Computed values

With r2SCAN+rVV10, we obtain for BaRu<sub>2</sub>O<sub>5</sub>F<sub>2</sub> (C2) a current spin polarization P (maximized over direction) of 0.0 %, a largest altermagnetic splitting between spin-up and spin-down bands of 0.00 eV, a mean altermagnetic band splitting of 0.000 eV and an E(lowest non-altermagnetic order) − E(lowest altermagnetic order) of -2.9 meV per magnetic atom.

With r2SCAN+rVV10, we obtain for trirutile manganese(II) antimonate a current spin polarization P (maximized over direction) of 0.0 %, a largest altermagnetic splitting between spin-up and spin-down bands of 0.00 eV, a mean altermagnetic band splitting of 0.000 eV and an E(lowest non-altermagnetic order) − E(lowest altermagnetic order) of -4.6 meV per magnetic atom.